DFT results

Ga3NiRh2Hf3 (P31m, trigonal), Ga_Hf×, 27-atom simulation cell, with respect to the elemental phases by DFT (r2SCAN) → formation energy E_f 1.57 eV
Ga5InSc6 (Immm, orthorhombic), V_Sc× (next to 6 Ga, 2 In and 6 Sc), 24-atom simulation cell, with respect to the elemental phases by PET-OMat-S (machine-learned potential) → formation energy E_f 0.96 eV